Compound	Space group	Theory	Remark	Result	experimental value
HfZrCN	P3m1	DFT (LDA)	-	theoretical VBM–CBM gap 0.00 eV	-
tetragonal PtS	-	GW (G0W0 from PBE)	-	theoretical direct band gap 1.215 eV	band gap 0.64 eV (thermal gap)
ZrTiC2	P4/mmm	MS2	doubtful: it includes the strain energy of another functional's geometry	energy of mixing ΔE_mix (reference states: ZrC and TiC, both in space group Fm-3m) 104.0 meV per atom	-
HfMoVC2	R3m	DFT-PBEsol	-	lowest ω_opt(Γ) (< 0 if imaginary) 115.7 cm-1; phonon-induced electrical resistivity parallel to the basal plane at room temperature 21.72 μΩ-cm; c-axis ρe-ph at room temperature 23.43 μΩ-cm; λep 0.325; conduction-electron mean free path at room temperature 8.081 nm	-